B35 CoSn by r2SCAN, for the best-conducting or the mean polarisation => lowest plasmon energy (best-conducting or mean polarization) 15.88 eV
Sc3RhC4 [Immm, orthorhombic] by r2SCAN+rVV10, for the best-conducting or the mean polarisation => lowest plasmon energy (best-conducting or mean polarization) 12.82 eV
CaIrSb [Pnma, orthorhombic] by r2SCAN, for the best-conducting or the mean polarisation => lowest plasmon energy (best-conducting or mean polarization) 16.35 eV
Sr4NiAg [Pmc21, orthorhombic] by r2SCAN, for the best-conducting or the mean polarisation => lowest plasmon energy (best-conducting or mean polarization) 4.92 eV
BaPdAs2 [Cmcm, orthorhombic] by r2SCAN, for the best-conducting or the mean polarisation => lowest plasmon energy (best-conducting or mean polarization) 12.11 eV
ThBi3Te [P4/nmm, tetragonal] by r2SCAN, for the best-conducting or the mean polarisation => lowest plasmon energy (best-conducting or mean polarization) 15.64 eV
CaMgPb2 [P4/mmm, tetragonal], wavelength: 532, thickness: 10 by PBEsol, for the best-conducting or the mean polarisation => lowest plasmon energy (best-conducting or mean polarization) 11.69 eV
ScTiN2 [P4/mmm] by r2SCAN, for the best-conducting or the mean polarisation => lowest plasmon energy (best-conducting or mean polarization) 1.87 eV
Hg6GeSe [P3m1, trigonal] by r2SCAN+rVV10, for the best-conducting or the mean polarisation => lowest plasmon energy (best-conducting or mean polarization) 10.93 eV
Sr2AgAu [Amm2], wavelength: 633, thickness: 10 by r2SCAN, for the best-conducting or the mean polarisation => lowest plasmon energy (best-conducting or mean polarization) 7.48 eV
cubic BaNbO3, wavelength: 633, thickness: 10 by PBEsol, for the best-conducting or the mean polarisation => lowest plasmon energy (best-conducting or mean polarization) 2.04 eV
NbTeSe [P3m1, trigonal] by r2SCAN, for the best-conducting or the mean polarisation (remark: above a zero of ε1 at 0.70 eV that is too damped to count) => lowest plasmon energy (best-conducting or mean polarization) 19.19 eV
PdGa5 [I4/mcm, tetragonal] by r2SCAN, for the best-conducting or the mean polarisation => lowest plasmon energy (best-conducting or mean polarization) 14.91 eV
LiBa2Sb3 [I4mm, tetragonal] by r2SCAN+rVV10, for the best-conducting or the mean polarisation => lowest plasmon energy (best-conducting or mean polarization) 2.18 eV
Li4Zn3Ge [P-4m2] by r2SCAN, for the best-conducting or the mean polarisation (remark: above a zero of ε1 at 2.18 eV that is too damped to count) => lowest plasmon energy (best-conducting or mean polarization) 12.85 eV
Y4Ga2Te3 [P-3m1, trigonal] by r2SCAN+rVV10, for the best-conducting or the mean polarisation => lowest plasmon energy (best-conducting or mean polarization) 15.90 eV
niobium diselenide [C2/m, monoclinic] by r2SCAN, for the best-conducting or the mean polarisation => lowest plasmon energy (best-conducting or mean polarization) 20.77 eV
BaTl2Sb [P4/mmm, tetragonal], wavelength: 532, thickness: 10 by PBEsol, for the best-conducting or the mean polarisation => lowest plasmon energy (best-conducting or mean polarization) 10.35 eV